Simulation summary

Task: estimate the r2SCAN result for orthorhombic WCoIr2 (Amm2, no. 38).
Answer: formation energy -0.24 eV per atom